DFT results

When zinc as a solute on the (100) face of Cu (space group Fm-3m, no. 225) (surface: vicinal (9 -1 1), unreconstructed, step direction: [011], terrace width: 11.4 Å, line density: 1 Zn per 7.6 Å of step, site: step edge, substituting Cu) is calculated with PBEsol, the height relative to the unrelaxed step edge is -0.01 Å, the lateral offset from the unrelaxed step edge toward the lower terrace is -0.02 Å and the nearest Zn–Cu separation is 2.51 Å.

We ran PBEsol on molybdenum as a solute on the (111) face of Rh (space group Fm-3m, no. 225) (vicinal (332) face without reconstruction, 12.3 Å terraces separated by close-packed B ledges (triangular microfacets), one Mo solute per 8.0 Å of ledge, replacing an outermost-layer Rh atom at the foot of the ledge) and found that its height relative to the unrelaxed step edge is -2.10 Å, its lateral offset from the unrelaxed step edge toward the lower terrace is 0.79 Å and its nearest Mo–Rh separation is 2.56 Å.